Relaxed structures from a DFT study of these cases:
- bis(hexafluoroacetylacetonato)copper adsorbed on a full inhibitor layer of butanethiol (bound by BuSH → C4H9S* + ½ H2; 6.1 per nm²) on bare Cu(111)
- the reaction Cu(hfac)2 → Cu(hfac)* + hfac* (Cu(hfac)2 = bis(hexafluoroacetylacetonato)copper) at a full inhibitor layer of butanethiol (bound by BuSH → C4H9S* + ½ H2; 6.1 per nm²) on bare Cu(111)
- the reaction [C4H9S]* + Cu(hfac)2 → hfac* + [C4H9S]Cu(hfac)* (Cu(hfac)2 = bis(hexafluoroacetylacetonato)copper) at a full inhibitor layer of butanethiol (bound by BuSH → C4H9S* + ½ H2; 6.1 per nm²) on bare Cu(111)
- bis(hexafluoroacetylacetonato)copper adsorbed on a full inhibitor layer of butanethiol (bound by BuSH → C4H9S* + ½ H2; 6.1 per nm²), less one molecule per cell, on bare Cu(111)
- the reaction [C4H9S]* + Cu(hfac)2 → hfac* + [C4H9S]Cu(hfac) (Cu(hfac)2 = bis(hexafluoroacetylacetonato)copper) at a full inhibitor layer of butanethiol (bound by BuSH → C4H9S* + ½ H2; 6.1 per nm²), less one molecule per cell, on bare Cu(111)

They can include metastable forms and reference structures, such as a clean host or a free molecule. Learned potentials proposed many of the starting structures, and made any amorphous part.

A slab (C46Cu109F12H83O4S9, net moment 0.7 μB), relaxed in r2SCAN+rVV10 with the first 54 atoms held:
263
Lattice="13.0813 0 0 -6.5407 11.3288 0 0 0 32.5" pbc="T T F"
Cu 2.907 0 6
Cu 7.267 0 6
Cu 11.628 0 6
Cu 0.727 1.259 6
Cu 5.087 1.259 6
Cu 9.448 1.259 6
Cu -1.454 2.518 6
Cu 2.907 2.518 6
Cu 7.267 2.518 6
Cu 0.727 3.776 6
Cu 5.087 3.776 6
Cu 9.448 3.776 6
Cu -1.454 5.035 6
Cu 2.907 5.035 6
Cu 7.267 5.035 6
Cu -3.634 6.294 6
Cu 0.727 6.294 6
Cu 5.087 6.294 6
Cu -1.454 7.553 6
Cu 2.907 7.553 6
Cu 7.267 7.553 6
Cu -3.634 8.811 6
Cu 0.727 8.811 6
Cu 5.087 8.811 6
Cu -5.814 10.07 6
Cu -1.453 10.07 6
Cu 2.907 10.07 6
Cu 1.454 0 8.056
Cu 5.814 0 8.056
Cu 10.174 0 8.056
Cu -0.727 1.259 8.056
Cu 3.634 1.259 8.056
Cu 7.994 1.259 8.056
Cu 1.454 2.518 8.056
Cu 5.814 2.518 8.056
Cu 10.174 2.518 8.056
Cu -0.727 3.776 8.056
Cu 3.634 3.776 8.056
Cu 7.994 3.776 8.056
Cu -2.907 5.035 8.056
Cu 1.454 5.035 8.056
Cu 5.814 5.035 8.056
Cu -0.727 6.294 8.056
Cu 3.634 6.294 8.056
Cu 7.994 6.294 8.056
Cu -2.907 7.553 8.056
Cu 1.454 7.553 8.056
Cu 5.814 7.553 8.056
Cu -5.087 8.811 8.056
Cu -0.727 8.811 8.056
Cu 3.634 8.811 8.056
Cu -2.907 10.07 8.056
Cu 1.454 10.07 8.056
Cu 5.814 10.07 8.056
Cu 2.166 1.249 10.135
Cu 6.528 1.251 10.134
Cu 10.887 1.251 10.128
Cu -0.003 2.518 10.093
Cu 4.355 2.515 10.095
Cu 8.718 2.519 10.095
Cu 2.179 3.756 10.097
Cu 6.54 3.756 10.095
Cu 10.898 3.761 10.095
Cu -0.013 5.026 10.135
Cu 4.347 5.025 10.129
Cu 8.706 5.027 10.135
Cu -2.184 6.294 10.095
Cu 2.177 6.293 10.095
Cu 6.536 6.294 10.092
Cu -0.001 7.533 10.098
Cu 4.357 7.535 10.095
Cu 8.719 7.534 10.094
Cu -2.193 8.802 10.133
Cu 2.163 8.802 10.134
Cu 6.525 8.803 10.135
Cu -4.365 10.07 10.094
Cu -0.004 10.069 10.095
Cu 4.355 10.068 10.092
Cu -2.182 11.31 10.096
Cu 2.179 11.311 10.093
Cu 6.539 11.309 10.094
Cu 0.732 1.254 12.143
Cu 5.098 1.252 12.149
Cu 9.454 1.257 12.144
Cu -1.448 2.566 12.14
Cu 5.095 3.717 12.14
Cu -1.443 5.033 12.148
Cu 2.916 5.028 12.146
Cu 7.271 5.03 12.145
Cu -3.627 6.337 12.148
Cu 5.094 6.338 12.141
Cu -1.445 7.499 12.149
Cu 2.913 7.498 12.148
Cu 7.273 7.497 12.146
Cu -3.626 8.806 12.148
Cu -1.446 10.112 12.15
Cu 2.913 10.114 12.144
Cu -3.628 11.275 12.149
Cu 0.735 11.273 12.145
Cu 5.093 11.271 12.138
Cu 2.914 2.555 12.155
Cu 7.278 2.56 12.152
Cu 0.735 3.722 12.151
Cu 9.454 3.729 12.153
Cu 0.736 6.333 12.154
Cu 0.731 8.805 12.154
Cu 5.092 8.806 12.15
Cu -5.807 10.112 12.151
S 3.594 1.244 13.914
S 7.937 1.246 13.91
S 12.282 1.249 13.892
S 1.414 5.02 13.914
S 5.738 5.029 13.9
S 10.134 5.037 13.914
S -0.798 8.807 13.919
S 3.563 8.806 13.909
S 7.938 8.798 13.909
H 0.998 0.356 15.217
H 0.985 2.127 15.241
H 9.729 2.125 15.25
H 7.552 4.164 15.222
H 7.53 5.935 15.221
H 5.34 7.889 15.248
H 5.361 0.358 15.286
H 9.706 0.354 15.273
C 0.359 1.235 15.332
H 5.363 2.129 15.281
H -1.175 4.13 15.266
H 3.183 4.121 15.274
C 6.909 5.042 15.331
H -1.16 5.901 15.274
H 3.19 5.891 15.28
H -3.379 7.91 15.284
H 0.989 7.927 15.271
H -3.374 9.681 15.276
H 0.979 9.698 15.274
H 5.357 9.659 15.265
C 4.728 1.244 15.381
C 9.084 1.249 15.363
C -1.801 5.02 15.371
C 2.553 5.008 15.377
C -4.01 8.798 15.375
C 0.351 8.809 15.374
C 4.715 8.779 15.359
H 11.995 0.332 16.636
C -0.431 1.211 16.625
C 6.135 5.032 16.634
H 3.265 0.373 16.687
H 7.63 0.409 16.705
C 3.924 1.249 16.667
C 8.296 1.279 16.658
H -1.095 2.082 16.666
H 3.262 2.123 16.679
H 7.643 2.16 16.668
H 1.097 4.133 16.691
H 5.491 4.146 16.672
H 9.809 4.157 16.671
C -2.597 5.02 16.662
C 1.759 5.007 16.669
H -3.241 5.907 16.692
H 1.102 5.884 16.695
H 5.461 5.896 16.667
H -1.095 7.92 16.689
H 3.252 7.908 16.667
H 7.608 7.93 16.686
C -4.819 8.809 16.658
C -0.443 8.802 16.666
C 3.923 8.774 16.653
H -5.486 9.679 16.657
H -1.113 9.67 16.689
H 3.274 9.658 16.688
H 1.152 0.333 17.785
H 1.117 2.078 17.844
H 9.883 2.157 17.816
H 7.733 4.189 17.799
C 7.056 5.049 17.849
H 7.699 5.935 17.807
H 5.467 7.864 17.846
H 5.463 0.38 17.898
H 9.846 0.412 17.877
C 0.473 1.191 17.85
C 4.806 1.257 17.913
C 9.203 1.3 17.885
H 5.473 2.127 17.878
H -1.063 4.104 17.865
H 3.321 4.132 17.867
C -1.707 4.991 17.902
C 2.655 5.002 17.905
H -1.029 5.851 17.882
H 3.312 5.879 17.88
H -3.272 7.971 17.904
H 1.129 7.951 17.867
C 4.82 8.748 17.887
C -3.939 8.841 17.904
C 0.449 8.81 17.905
H 5.496 9.61 17.861
H -3.281 9.716 17.859
H 1.093 9.698 17.884
H 12.135 0.249 19.203
C -0.298 1.13 19.159
C 4.002 1.278 19.208
C 8.428 1.363 19.194
H 7.788 2.249 19.234
H 5.659 4.141 19.247
C -2.502 4.994 19.202
C 1.864 4.989 19.207
C 6.297 5.026 19.166
H 3.358 7.889 19.248
C 4.031 8.749 19.189
C -0.348 8.778 19.201
C -4.74 8.872 19.2
H -5.419 9.731 19.226
H 3.355 0.4 19.29
H 7.787 0.487 19.321
H -0.931 2.012 19.297
H 3.361 2.162 19.264
H 1.227 4.102 19.275
H 9.918 4.125 19.265
H -3.127 5.889 19.281
H 1.214 5.865 19.283
H 5.653 5.903 19.276
H -0.975 7.884 19.256
H 7.731 7.969 19.312
H -1.011 9.644 19.282
H 3.417 9.65 19.281
H 0.394 1.075 19.998
H 6.991 5.012 20.009
H 4.655 1.289 20.082
H 9.103 1.404 20.051
H -1.841 4.976 20.071
H 2.525 4.989 20.075
H 4.686 8.706 20.061
H 0.306 8.779 20.075
H -4.086 8.945 20.069
F -2.322 7.616 21.542
F 2.094 10.366 21.62
F 4.595 4.901 21.773
F 1.752 1.877 21.861
F -0.089 2.973 22.181
F 6.37 3.796 22.34
O 5.769 7.226 22.33
Cu 6.45 9.059 22.419
O -5.973 10.901 22.383
C -0.154 0.594 22.486
C 6.468 6.193 22.464
O -4.786 8.447 22.49
O 4.596 9.643 22.485
C 11.534 0.664 22.56
H 11.058 1.628 22.639
C 0.634 1.916 22.593
C 5.646 4.897 22.6
H 8.321 5.132 22.643
C 7.859 6.102 22.552
C -2.897 7.079 22.634
C 8.657 7.244 22.553
C 4.213 10.838 22.559
F 8.812 0.92 22.679
F -2.513 5.794 22.699
C 2.684 10.971 22.666
F -2.409 7.71 23.704
F 2.242 10.384 23.781
F 0.983 2.133 23.869
F 5.182 4.793 23.854

A slab (C46Cu109F12H83O4S9, net moment 0.7 μB), relaxed in r2SCAN+rVV10 with the first 54 atoms held:
263
Lattice="13.0813 0 0 -6.5407 11.3288 0 0 0 32.5" pbc="T T F"
Cu 2.907 0 6
Cu 7.267 0 6
Cu 11.628 0 6
Cu 0.727 1.259 6
Cu 5.087 1.259 6
Cu 9.448 1.259 6
Cu -1.454 2.518 6
Cu 2.907 2.518 6
Cu 7.267 2.518 6
Cu 0.727 3.776 6
Cu 5.087 3.776 6
Cu 9.448 3.776 6
Cu -1.454 5.035 6
Cu 2.907 5.035 6
Cu 7.267 5.035 6
Cu -3.634 6.294 6
Cu 0.727 6.294 6
Cu 5.087 6.294 6
Cu -1.454 7.553 6
Cu 2.907 7.553 6
Cu 7.267 7.553 6
Cu -3.634 8.811 6
Cu 0.727 8.811 6
Cu 5.087 8.811 6
Cu -5.814 10.07 6
Cu -1.453 10.07 6
Cu 2.907 10.07 6
Cu 1.454 0 8.056
Cu 5.814 0 8.056
Cu 10.174 0 8.056
Cu -0.727 1.259 8.056
Cu 3.634 1.259 8.056
Cu 7.994 1.259 8.056
Cu 1.454 2.518 8.056
Cu 5.814 2.518 8.056
Cu 10.174 2.518 8.056
Cu -0.727 3.776 8.056
Cu 3.634 3.776 8.056
Cu 7.994 3.776 8.056
Cu -2.907 5.035 8.056
Cu 1.454 5.035 8.056
Cu 5.814 5.035 8.056
Cu -0.727 6.294 8.056
Cu 3.634 6.294 8.056
Cu 7.994 6.294 8.056
Cu -2.907 7.553 8.056
Cu 1.454 7.553 8.056
Cu 5.814 7.553 8.056
Cu -5.087 8.811 8.056
Cu -0.727 8.811 8.056
Cu 3.634 8.811 8.056
Cu -2.907 10.07 8.056
Cu 1.454 10.07 8.056
Cu 5.814 10.07 8.056
Cu 2.165 1.248 10.134
Cu 6.526 1.249 10.134
Cu 10.886 1.249 10.134
Cu -0.005 2.516 10.096
Cu 4.356 2.515 10.095
Cu 8.717 2.517 10.095
Cu 2.178 3.755 10.095
Cu 6.538 3.756 10.094
Cu 10.9 3.757 10.097
Cu -0.014 5.025 10.132
Cu 4.346 5.025 10.132
Cu 8.708 5.025 10.133
Cu -2.184 6.292 10.095
Cu 2.176 6.292 10.092
Cu 6.536 6.292 10.092
Cu -0.002 7.533 10.096
Cu 4.359 7.533 10.094
Cu 8.719 7.533 10.095
Cu -2.194 8.802 10.134
Cu 2.165 8.802 10.132
Cu 6.527 8.802 10.133
Cu -4.365 10.068 10.094
Cu -0.004 10.069 10.096
Cu 4.356 10.069 10.093
Cu -2.182 11.309 10.098
Cu 2.178 11.31 10.095
Cu 6.538 11.309 10.096
Cu 9.452 1.254 12.149
Cu 2.913 2.557 12.149
Cu 7.275 2.56 12.148
Cu 0.734 3.719 12.147
Cu 5.093 3.719 12.144
Cu 9.454 3.722 12.149
Cu -1.444 5.029 12.147
Cu 2.912 5.027 12.144
Cu 7.276 5.029 12.142
Cu -3.626 6.334 12.149
Cu 0.735 6.336 12.146
Cu 5.094 6.334 12.147
Cu -1.446 7.496 12.147
Cu 2.914 7.494 12.142
Cu 7.273 7.495 12.145
Cu -3.626 8.804 12.146
Cu 0.734 8.805 12.149
Cu 5.091 8.805 12.145
Cu -5.809 10.111 12.149
Cu 2.914 10.113 12.145
Cu -3.628 11.271 12.148
Cu 0.733 11.272 12.147
Cu 5.092 11.273 12.146
Cu 0.733 1.252 12.151
Cu 5.094 1.252 12.151
Cu -1.448 2.558 12.151
Cu -1.447 10.11 12.152
S 3.577 1.248 13.91
S 7.926 1.248 13.909
S 12.295 1.247 13.91
S 1.387 5.024 13.907
S 5.762 5.026 13.902
S 10.133 5.022 13.911
S -0.781 8.801 13.912
S 3.558 8.798 13.902
S 7.941 8.798 13.904
H 3.162 4.095 15.236
H 3.214 5.864 15.226
H 7.554 5.921 15.232
H 5.368 7.922 15.223
H 9.68 0.325 15.272
H 0.995 0.379 15.277
H 5.356 0.371 15.274
H 5.329 2.142 15.294
H 9.729 2.096 15.256
H 0.972 2.15 15.28
H -1.177 4.109 15.259
H 7.546 4.15 15.258
C 2.556 4.999 15.342
C 6.918 5.04 15.349
H -1.164 5.88 15.278
H -3.376 7.898 15.27
H 1.007 7.944 15.275
C 4.716 8.79 15.345
H -3.356 9.669 15.26
H 0.975 9.714 15.275
H 5.329 9.692 15.259
C 4.709 1.245 15.379
C 9.072 1.229 15.365
C 0.35 1.256 15.375
C -1.803 4.998 15.369
C -3.999 8.791 15.363
C 0.358 8.817 15.374
C 1.787 5.029 16.647
C 6.128 5.066 16.642
H 5.462 5.937 16.643
C 3.933 8.747 16.642
C -4.804 8.808 16.648
H 3.26 0.326 16.668
H 7.586 0.414 16.685
H 11.977 0.36 16.677
C -0.457 1.245 16.66
C 3.898 1.218 16.66
C 8.277 1.265 16.655
H -1.13 2.109 16.674
H 3.215 2.075 16.679
H 7.647 2.163 16.671
H 9.812 4.121 16.668
H 1.085 4.187 16.68
H 5.475 4.187 16.692
C -2.601 4.99 16.658
H -3.253 5.871 16.688
H 1.172 5.936 16.691
H 3.307 7.846 16.663
H -1.074 7.909 16.692
H 7.606 7.942 16.667
C -0.441 8.804 16.663
H 3.24 9.596 16.682
H -5.454 9.691 16.659
H -1.127 9.659 16.676
H 9.879 2.081 17.836
H 3.322 4.065 17.807
H 3.417 5.809 17.818
H 7.689 5.982 17.806
H 5.551 7.936 17.807
H 5.457 9.679 17.838
H 9.783 0.337 17.886
H 1.109 0.404 17.875
H 5.459 0.377 17.883
C 4.772 1.231 17.912
C 9.171 1.247 17.892
C 0.426 1.26 17.905
H 1.065 2.15 17.884
H 5.41 2.123 17.901
H -1.059 4.091 17.866
H 7.691 4.237 17.868
C -1.715 4.969 17.902
C 2.71 4.973 17.861
C 7.029 5.109 17.872
H -1.048 5.839 17.89
H -3.276 7.921 17.883
H 1.143 7.997 17.882
C -3.924 8.806 17.894
C 0.448 8.845 17.903
C 4.844 8.771 17.864
H -3.247 9.668 17.857
H 1.076 9.744 17.869
H 3.329 0.302 19.245
C -0.376 1.233 19.2
C 3.957 1.196 19.198
C 8.379 1.333 19.189
H 7.772 2.242 19.219
H 9.912 4.075 19.247
C -2.524 4.957 19.193
C 1.957 5.004 19.181
C 6.252 5.155 19.18
H 5.589 6.025 19.221
C 4.083 8.707 19.18
C -4.728 8.842 19.186
C -0.349 8.825 19.201
H -5.39 9.712 19.219
H 12.08 0.337 19.263
H 7.697 0.485 19.3
H -1.04 2.099 19.274
H 3.296 2.064 19.27
H 1.244 4.177 19.254
H 5.632 4.263 19.315
H -3.167 5.839 19.263
H 1.387 5.932 19.291
H 3.509 7.778 19.264
H -0.949 7.915 19.286
H 7.726 7.951 19.292
H 3.376 9.538 19.269
H -1.032 9.678 19.259
H 2.639 4.923 20.029
H 6.934 5.216 20.03
H 4.764 8.762 20.031
H 0.278 1.242 20.074
H 4.601 1.198 20.078
H 9.036 1.342 20.06
H -1.875 4.953 20.07
H -4.073 8.892 20.056
H 0.312 8.868 20.068
F 6.374 2.284 21.528
F -0.174 6.335 21.62
F -3.131 7.021 21.67
F 3.82 10.914 21.698
F 1.69 10.654 21.994
F 0.898 4.513 22.097
C 0.742 5.788 22.446
O 3.109 5.863 22.414
C 2.072 6.568 22.402
Cu 4.935 6.565 22.44
O 6.762 7.271 22.436
C 1.973 7.96 22.39
H 0.996 8.417 22.368
C 3.106 8.769 22.431
O 5.566 4.721 22.463
O 4.31 8.413 22.483
C 2.903 10.296 22.453
F 8.247 2.476 22.6
C 6.957 2.844 22.603
C 6.77 4.371 22.564
C 7.899 5.183 22.632
C 7.795 6.575 22.573
F -4.149 8.67 22.64
H 8.874 4.733 22.739
C -3.96 7.356 22.683
F 6.383 2.328 23.694
F 0.23 5.822 23.687
F 3.02 10.759 23.704
F -3.326 7.057 23.828

A slab (C46Cu109F12H83O4S9), relaxed in r2SCAN+rVV10 with the first 54 atoms held:
263
Lattice="13.0813 0 0 -6.5407 11.3288 0 0 0 32.5" pbc="T T F"
Cu 2.907 0 6
Cu 7.267 0 6
Cu 11.628 0 6
Cu 0.727 1.259 6
Cu 5.087 1.259 6
Cu 9.448 1.259 6
Cu -1.454 2.518 6
Cu 2.907 2.518 6
Cu 7.267 2.518 6
Cu 0.727 3.776 6
Cu 5.087 3.776 6
Cu 9.448 3.776 6
Cu -1.454 5.035 6
Cu 2.907 5.035 6
Cu 7.267 5.035 6
Cu -3.634 6.294 6
Cu 0.727 6.294 6
Cu 5.087 6.294 6
Cu -1.454 7.553 6
Cu 2.907 7.553 6
Cu 7.267 7.553 6
Cu -3.634 8.811 6
Cu 0.727 8.811 6
Cu 5.087 8.811 6
Cu -5.814 10.07 6
Cu -1.453 10.07 6
Cu 2.907 10.07 6
Cu 1.454 0 8.056
Cu 5.814 0 8.056
Cu 10.174 0 8.056
Cu -0.727 1.259 8.056
Cu 3.634 1.259 8.056
Cu 7.994 1.259 8.056
Cu 1.454 2.518 8.056
Cu 5.814 2.518 8.056
Cu 10.174 2.518 8.056
Cu -0.727 3.776 8.056
Cu 3.634 3.776 8.056
Cu 7.994 3.776 8.056
Cu -2.907 5.035 8.056
Cu 1.454 5.035 8.056
Cu 5.814 5.035 8.056
Cu -0.727 6.294 8.056
Cu 3.634 6.294 8.056
Cu 7.994 6.294 8.056
Cu -2.907 7.553 8.056
Cu 1.454 7.553 8.056
Cu 5.814 7.553 8.056
Cu -5.087 8.811 8.056
Cu -0.727 8.811 8.056
Cu 3.634 8.811 8.056
Cu -2.907 10.07 8.056
Cu 1.454 10.07 8.056
Cu 5.814 10.07 8.056
Cu 6.525 1.246 10.128
Cu 10.891 1.242 10.132
Cu 2.174 1.257 10.141
Cu 0.004 2.514 10.095
Cu 4.367 2.546 10.116
Cu 8.717 2.511 10.086
Cu 10.909 3.749 10.089
Cu 2.188 3.766 10.101
Cu 6.53 3.757 10.084
Cu -0.014 5.024 10.127
Cu 8.728 5.022 10.098
Cu 4.345 5.05 10.131
Cu -2.188 6.297 10.093
Cu 2.185 6.292 10.089
Cu 6.514 6.291 10.089
Cu -0.008 7.535 10.088
Cu 4.366 7.523 10.096
Cu 8.687 7.529 10.123
Cu -2.203 8.805 10.132
Cu 2.17 8.796 10.133
Cu -4.366 10.075 10.093
Cu -0.006 10.066 10.092
Cu 4.36 10.058 10.095
Cu -2.181 11.321 10.101
Cu 2.182 11.3 10.097
Cu 6.544 11.303 10.096
Cu 6.528 8.783 10.154
Cu 7.328 5.002 12.05
Cu 9.45 1.242 12.139
Cu -1.444 2.546 12.147
Cu 7.262 2.562 12.132
Cu 0.733 3.707 12.146
Cu 9.468 3.705 12.122
Cu -1.443 5.028 12.14
Cu 2.91 5.034 12.139
Cu -3.629 6.343 12.14
Cu 0.736 6.339 12.128
Cu -1.445 7.502 12.142
Cu 2.931 7.479 12.114
Cu -3.64 8.797 12.139
Cu 0.726 8.808 12.138
Cu 5.072 8.776 12.131
Cu -1.453 10.129 12.147
Cu 0.728 11.276 12.139
Cu 5.092 11.264 12.144
Cu 0.738 1.239 12.15
Cu 5.092 1.3 12.154
Cu 2.941 2.58 12.16
Cu 5.106 3.86 12.185
Cu 7.152 7.396 12.228
Cu 2.907 10.097 12.16
Cu 7.262 10.075 12.154
Cu -3.634 11.277 12.153
S 5.807 5.569 13.597
S 12.302 1.239 13.917
S 3.58 1.263 13.925
S 7.918 1.256 13.898
S 1.396 5.034 13.889
S 10.105 5.023 13.882
S -0.784 8.815 13.906
S 3.602 8.766 13.891
S 7.998 8.794 13.903
H 7.171 4.077 14.932
C 6.762 5.078 15.095
H 7.606 5.772 15.13
H 9.706 0.341 15.226
H 9.722 2.112 15.24
H 1.028 7.962 15.243
H 5.476 8.105 15.248
H 0.992 9.732 15.239
H 5.268 9.863 15.234
H 0.968 0.323 15.297
H 5.355 0.375 15.288
C 9.081 1.231 15.337
H 1.037 2.091 15.253
H 5.371 2.142 15.28
H -1.247 4.144 15.3
H 3.089 4.076 15.297
H 3.165 5.85 15.299
H -1.22 5.915 15.263
H -3.277 8.016 15.281
C 0.377 8.835 15.347
C 4.744 8.91 15.341
H -3.407 9.78 15.31
C 0.369 1.234 15.374
C 4.727 1.265 15.382
C -1.869 5.041 15.363
C 2.494 4.99 15.378
C -3.976 8.849 15.386
H 5.18 4.383 16.392
C 5.965 5.148 16.384
H 5.449 6.115 16.451
C 8.292 1.235 16.631
H 7.619 2.099 16.637
H 0.944 4.177 16.618
H 9.671 4.233 16.614
C 1.642 5.024 16.633
C -2.712 5.078 16.623
H 1.017 5.925 16.62
H -3.333 5.982 16.613
C -0.402 8.821 16.648
C 3.954 8.827 16.634
H 3.188 9.611 16.646
H 3.292 0.396 16.725
H 7.643 0.352 16.668
H 11.936 0.469 16.685
C -0.428 1.297 16.662
C 3.938 1.281 16.678
H 3.264 2.145 16.685
H -1.033 2.212 16.671
H 7.706 7.842 16.659
H -1.035 7.926 16.685
H 3.412 7.874 16.67
C -4.781 8.765 16.667
H -5.503 9.59 16.701
H -1.087 9.677 16.676
H 7.38 4.007 17.545
C 6.873 4.977 17.598
H 7.67 5.728 17.557
H 9.849 2.145 17.804
H 5.48 2.218 17.847
H 1.188 7.993 17.839
H 1.143 9.744 17.825
H 5.368 9.921 17.841
H 1.064 0.343 17.89
H 9.843 0.4 17.872
H 5.528 0.472 17.882
C 0.452 1.253 17.909
C 4.843 1.328 17.906
C 9.183 1.277 17.868
H 1.161 2.088 17.882
H -1.243 4.149 17.888
H 3.07 4.081 17.944
C -1.88 5.041 17.9
C 2.45 4.985 17.927
H 3.158 5.825 17.942
H -1.192 5.893 17.914
H -3.172 7.98 17.863
H 5.622 8.195 17.851
C -3.904 8.795 17.916
C 0.507 8.852 17.873
C 4.841 8.962 17.867
H -3.316 9.721 17.922
C 6.131 5.098 18.914
H 5.352 4.343 19.029
H 5.63 6.081 18.959
C -0.352 1.306 19.203
C 4.071 1.333 19.219
C 8.39 1.334 19.166
H 7.721 2.2 19.181
H 0.849 4.196 19.159
H 9.656 4.194 19.166
C -2.737 5.044 19.159
C 1.558 5.028 19.162
H -3.339 5.955 19.226
H 0.97 5.951 19.189
H 7.797 7.753 19.232
H 3.454 7.893 19.204
C -4.707 8.682 19.204
C -0.267 8.846 19.184
C 4.056 8.875 19.172
H 3.239 9.599 19.219
H 3.446 0.44 19.313
H 7.766 0.443 19.293
H 12.042 0.458 19.281
H -0.956 2.216 19.257
H 3.412 2.202 19.293
H -0.89 7.952 19.275
H -5.417 9.508 19.306
H -0.926 9.715 19.259
H 6.797 5.037 19.777
H 9.048 1.406 20.032
H 0.408 8.865 20.043
H 4.686 9.09 20.049
H 0.299 1.286 20.079
H 4.745 1.36 20.078
H -2.123 4.987 20.06
H 2.139 4.971 20.082
H -4.064 8.689 20.086
Cu 4.405 7.102 20.343
O 4.11 5.434 21.204
O 6.067 7.607 21.444
F -0.532 6.412 21.597
F 3.683 11.277 21.77
F -1.313 8.307 22.303
F 8.239 0.454 22.485
C 4.413 5.327 22.451
C 6.179 7.122 22.586
C -0.495 7.29 22.616
H 0.469 9.794 22.561
F 4.713 3.002 22.68
F 2.678 3.738 22.708
F 8.496 7.465 22.833
C 1.261 9.099 22.787
C 2.808 11.092 22.782
C 0.954 7.738 22.867
C 2.554 9.591 22.968
C 3.925 4.022 23.082
O 1.726 6.77 23.108
C 5.388 6.094 23.178
O 3.606 8.95 23.247
Cu 3.614 7.021 23.254
C 7.318 7.737 23.421
F 7.186 9.064 23.483
F -0.99 6.681 23.698
F 9.885 0.296 23.882
H 5.665 5.746 24.165
F 3.966 4.056 24.424
F 7.367 7.264 24.674
